DFT results

| compound | symmetry | case | functional | result |
|---|---|---|---|---|
| monoclinic bromine (Br) | #12 | under 2 GPa | r²SCAN+D3(BJ) | longest distance from Br to its first shell of neighbours 2.319 Å; change in volume -12.83 % |
| triclinic Li₂IrBr₂Cl₄ | #2 | - | r²SCAN+D3(BJ) | longest distance from Br to its first shell of neighbours 2.733 Å |
| triclinic C₄Br₄S₃ | #2 | (010) in-plane biaxial strain of -1.5% | HSE06+D3 | longest distance from Br to its first shell of neighbours 2.207 Å |
| triclinic C₆H₅BrN₂ | #2 | under 1 GPa | HSE06+D3 | longest distance from Br to its first shell of neighbours 2.069 Å; change in volume -7.278 % |